DFT results

a-InGaZnO₄ (low density, 5.53 g/cc), O atom (bonded to 2 In and 2 Zn; 2.74 Å from the defect) at an O vacancy (charge 0; the missing O was bonded to 2 Ga and 3 Zn; nearest metals Zn at 1.7 Å, Ga at 1.7 Å, Ga at 2.3 Å, Zn at 2.4 Å and Zn at 2.5 Å) / LAK on r2SCAN geometries (remark: such values missed their lab check; a learned potential made the glass) / quadrupole coupling C_Q of ¹⁷O 3.90 MHz